Calculations on a neutral Cl vacancy (V_Cl) in cubic CsCdCl3 in Pm-3m (35-atom cell, from the pure elements) with r2SCAN meta-GGA yield an energy of formation of 3.18 eV.
With DFT-LDA, we obtain for the (001) surface of cubic Zr2C in Fd-3m (4.7 Å film) (remark: doubtful: it includes the strain energy of another functional's geometry) a surface energy of 2.07 J/m².
With DFT (PBEsol), we obtain for the (1 1 0) facet of Bi3Te2Se2 in C2/m (4.2 Å film) a density of electronic states g(E) within roughly 0.2 eV on either side of the Fermi level of 0.611 states/eV per atom.
Calculations on a neutral Zn vacancy (V_Zn) (next to 1 S and 3 Se) in CdZn3S3Se in P3m1 (32-atom cell, from the pure elements) with LAK (remark: doubtful: it includes the strain energy of another functional's geometry) yield an energy of formation of 4.03 eV.
With r2SCAN meta-GGA, we obtain for Cu substituting for Ge in FeGe2 in I4/mcm (1 in 16) a ΔE_sub of 0.35 eV.
Calculations on Al incorporated on the Hg sublattice (Al_Hg) in Cd2Hg2ZnS5 in F222 (1 in 6) with r2SCAN meta-GGA yield a ΔE_sub of -1.48 eV.
Calculations on YMn3Al4O12 in Im-3 with r2SCAN meta-GGA (remark: not the ground state) yield a maximum atom-resolved spin moment of 3.477 Bohr magnetons, an isotropic Poisson ratio (VRH) of 0.237, a vL (polycrystal) of 9.274 km/s, an aggregate shear-wave velocity VS of 5.444 km/s and a Debye temperature derived from elastic moduli of 857.4 K.
With DFT (PBEsol), we obtain for SrYAgSe3 in P2_1/m an aggregate shear-wave velocity VS of 2.129 km/s and a Debye temperature derived from elastic moduli of 240.4 K.